DFT results

orthorhombic Pd6PtCu5 (Cmmm) / r2SCAN / interband ε2 (0.5 eV) 102 / interband ε2 (0.75 eV) 52 / interband ε2 (1 eV) 40 / interband ε2 (1.25 eV) 32 / interband ε2 (1.5 eV) 26 / interband ε2 (2 eV) 17
triclinic C12H9BrClN3O4 (P-1) / r²SCAN+rVV10 / electrons per atom (filled shells, N 2p) 3.2 / band centre from the valence band top (filled shells, N 2p) -6.44 eV / electrons per atom (filled shells, Br 4p) 5.0 / band centre from the valence band top (filled shells, Br 4p) -2.49 eV / electrons per atom (filled shells, Cl 3p) 5.1 / band centre from the valence band top (filled shells, Cl 3p) -3.20 eV